TaSnSe₄ (P2/m, monoclinic), 2D slab, 3-layer stack
functional: PBE+D3(BJ)
work function φ: 5.29 eV